Calculated properties

According to DFT-r2SCAN, Ba6Bi6O17 [Immm] has a D_calc of 7.76 g/cm³.

At the r2SCAN+U level, SrYNiO4 [I4mm, tetragonal] shows a resistivity–mean free path product along the worst axis of 260 ×10⁻¹⁶ Ω m² and a current spin polarization of 100 %.

At the r2SCAN+rVV10 level, Rb5SbO4Br2 [Amm2, orthorhombic] shows a DOS effective mass m_d* of the conduction band of 0.51 mₑ, a conduction-band effective DOS at 300 K of 9.2e+18 per cm³, an energy separation to the next conduction band of 2.18 eV, an effective mass of a hole (m*_h) of 4.6 mₑ, an effective hole mass for density of states calculations of 5.3 mₑ and an effective DOS N_v (T = 300 K) of 3e+20 per cm³.

At the r2SCAN+rVV10 level, Na2SrNpCl8 [P2/m, monoclinic] shows a magnitude of the Np spin magnetic moment with spin-orbit coupling of 2.72 Bohr magnetons and a net spin magnetisation including spin-orbit coupling of 2.87 μB per formula unit.

At the DFT-r2SCAN level, ScZn4Ga [P6/mmm, hexagonal] shows a resistivity–mean free path product along the worst axis of 12.5 ×10⁻¹⁶ Ω m².

At the DFT-r2SCAN level, HfMn2Pt8 [C2/m, monoclinic] shows a V/N of 15.5 Å³ per atom.

According to DFT-r2SCAN, ScZrRuAl [P4mm, tetragonal] has a reflectance at a wavelength of 450 nm of 55 %, a reflectance at a wavelength of 550 nm of 58 %, a reflectance at a wavelength of 633 nm of 56 % and a reflectance at a wavelength of 650 nm of 56 %.

At the r2SCAN+SOC level, BaSnF4 [Cmcm, orthorhombic] shows a SOC-induced valence-band spin splitting of 0.00 meV, a spin-splitting parameter α of the valence band of 0.00 eV Å, a conduction-band spin splitting of 0.00 meV and a spin-splitting coefficient α for conduction electrons of 0.00 eV Å.

At the DFT-r2SCAN level, LaCeO2Te [I4mm, tetragonal] shows an effective hole mass parallel to the ab plane of 42 mₑ and a m_h* along c of 22 mₑ.

At the DFT-r2SCAN level, Pt2InSi2 [C2/m, monoclinic] shows a ratio of absorption cross-section to particle volume for a small sphere suspended in water at wavelengths of 400 to 700 nm of 12 μm²/μm³ and a ratio of absorption cross-section to particle volume for a small sphere suspended in water at wavelengths of 700 to 1350 nm of 6.5 μm²/μm³.

At the r2SCAN+rVV10 level, C10H10O2S2 [C2/c, monoclinic] shows a S quadrupolar coupling constant C_Q (absolute value) of 27.7 MHz and a highest pure quadrupole resonance frequency of sulfur of 14.5 MHz.

At the DFT-r2SCAN level, Gd3Ni2 [C2/m] shows an imaginary part of the interband dielectric function at 0.5 eV of 67, an imaginary part of the interband dielectric function at 0.75 eV of 50, an imaginary part of the interband dielectric function at 1 eV of 31, an imaginary part of the interband dielectric function at 1.25 eV of 24, an imaginary part of the interband dielectric function at 1.5 eV of 23 and an imaginary part of the interband dielectric function at 2 eV of 18.